First-principles data

Substitutional Nb on the vanadium site in CoV₃ (space group Pm-3n, No. 223) (1 out of 24) was studied in r2SCAN meta-GGA, where its cell length a equals 4.637 angstrom, its mean dopant-site bond length (CN = 14) equals 2.732 angstrom and its relative change in mean atomic volume equals 1.367 %.